With r2SCAN+rVV10, we obtain for one Ni atom on free-standing monolayer 1T-ZrS2 with one S vacancy in the upper face (where it lands from below) (remark: this method missed its lab check) a height above the sheet's mid-plane of -1.37 Å.